Calculated properties

A (02$\bar{2}$1)-oriented surface of strontium calcium beryllium oxide Sr$_{9}$Ca$_{17}$BeO$_{27}$ (R3m) was studied in r2SCAN (remark: may be polar), where its E$_{surf}$ equals 1.28 J/m^2.